First-principles data

Q: What does HSE06 hybrid DFT give for Ta_Al in corundum (Al₂O₃) (charge -1, spin 3/2, about C3 symmetry, nucleus: Al with 6 O at 1.81 to 1.98 Å, 3.55 Å from the atom with the most spin, mean of 3 alike) (remark: the isotropic part lacks core polarization)?
A: The principal ²⁷Al hyperfine value (smallest in size) is 7.45 MHz, the principal ²⁷Al hyperfine value (middle in size) is 7.57 MHz and the principal ²⁷Al hyperfine value (largest in size) is 9.23 MHz.